Computed values

compound & space group & system & method & remark & computed band gap [eV] & experiment \\
\hline
RuVHf$_4$ & P4/mmm & - & r2SCAN & not the ground state & 0.00 & - \\
YHCl$_2$ & P6$_3$/mmc & - & TM & - & 4.24 & - \\
Au$_2$BrI & P$\bar{4}$2$_1$m & - & DD-r2SCANH+SOC & - & 2.68 & - \\
CuCsSe & Cmcm & -1.2% uniaxial strain along [100] & PBE0+SOC & - & 3.40 & - \\
Li2Zn2AsP & Cm & +1.2% uniaxial strain along [100] & PBEsol & - & 0.94 & - \\
InGaY4Sb6 & Cm & - & LDA & - & 0.00 & - \\
Al$_3$CuRu$_2$ & Cmmm & at 2.5 GPa & PBEsol & - & 0.00 & - \\
Zn$_2$PdY$_3$ & P$\bar{3}$m1 & - & HSE06 & - & 0.00 & - \\
2H-SnS$_2$ & - & - & r2SCAN+D3(BJ) & - & 1.76 & band gap = 2.3 eV (hexagonal) \\
VMoC$_2$ & P6$_3$/mmc & - & HSE06 & - & 0.00 & - \\
NbMo & Cmm2 & - & r2SCAN & - & 0.00 & - \\
CdSrAsI & R$\bar{3}$m & - & r2SCAN+D3(BJ) & - & 1.09 & - \\
TiZnLu$_2$O$_6$ & R$\bar{3}$ & - & r2SCAN & - & 3.51 & - \\
WPb$_2$CaO$_6$ & C2/m & - & HSEsol & - & 2.92 & - \\
In4SnGeS2 & I-4 & - & HISS & - & 0.75 & - \\
L21 InAg$_2$Y & - & - & HISS & - & 0.00 & - \\
BeSr$_3$N$_2$O & P4/mmm & - & BLYP & - & 1.06 & - \\
InAgGeTe$_2$S$_2$ & C2 & - & HSE06 & - & 1.64 & - \\
F & I4/m & - & HISS & - & 8.11 & - \\
2H-WSe2 & P63/mmc & +1.5% shear strain between [11-20] and [0001] & DD-r2SCANH & - & 1.47 & WSe2 (P63/mmc): band gap = 1.2 eV (n-type) \\
GeO$_2$ & Fddd & - & HLE17 & - & 2.72 & GeO2 (amorphous): optical gap = 5.6 eV (absorption edge, fused glass) \\
AgC$_2$N$_3$ & Pnma & +2% biaxial strain in the (001) plane, other dimensions held & r2SCAN & - & 4.04 & - \\
CdCu$_2$GeSe$_3$Te & Cm & -1% uniaxial strain along [010] & HSE06 & - & 0.81 & - \\
orthorhombic NaMg3ZnPAs2 & Pmm2 & - & SCAN0 & - & 2.18 & - \\
Sn$_3$HfS$_3$Se$_5$ & P3m1 & - & HISS & - & 1.26 & - \\
Mn$_2$SiMoC$_4$ & P3m1 & - & PBEsol+DMFT & - & 0.00 & - \\
Ca$_2$La$_4$SrBaO$_{10}$ & I422 & - & r2SCAN+D3(BJ)-ATM & - & 3.49 & - \\
CsRbBr2F2 & I4mm & - & HSE06 & - & 3.81 & - \\
Ge$_2$Bi$_2$S$_2$Te$_3$ & R3m & - & HSE06 & - & 0.77 & - \\
Ba2CaScSb2 & P-4m2 & - & HISS & - & 0.00 & - \\
LiAlS2 & P-4m2 & - & GAM & - & 3.52 & - \\
AlIrS & Pmn2$_1$ & - & HSE06 & - & 1.26 & - \\